Formula & Symmetry & Theory & Bulk modulus K [GPa] \\
\hline
LaMn6Sn4Ge2 & P6/mmm & MACE-MPA-0 (machine-learned potential) & 79 \\
InAl$_3$As$_2$P$_2$ & Pmm2 & GFN1-xTB (tight binding) & 67 \\
Cd$_4$ZnSe$_2$Te$_3$ & Imm2 & GGA-PBEsol & 47 \\
Ru$_4$Bi$_7$Pb & Cm & r²SCAN & 98 \\
MoPd$_7$ & I4/mmm & MEAM (force field) & 208 \\
Y4CS3 & I4/mmm & PET-OMat-S (machine-learned potential) & 94 \\
ordered Zn$_{0.5}$Hg$_{0.5}$Te$_{0.125}$S$_{0.125}$Se$_{0.75}$ & Pm, no. 6 & Stillinger-Weber (force field) & 62 \\
Ru$_2$Rh$_3$Pt$_2$ & C2/m & GGA-PBEsol & 309 \\